Computed values

According to DFT (r2SCAN), HfVC (No. 62) has a N(E) within ~0.4 eV of EF of 0.725 states/eV per atom.